Formula; Symmetry; Case; Method; Remark; Net spin moment of the cell [μB]; Largest spin moment on one atom [μB]
Mg5ZnO6; P4/mmm; Au substituting for Zn, 1 in 4; DSH; doubtful; 0.000; 0.000